MACE-MPA-0 (machine-learned potential) predicts that a neutral Al vacancy (next to 10 Al and 2 Zn) in Zn2Al5 (space group C2/m) (35-atom cell, Zn-rich) has a defect formation energy of 0.6 eV.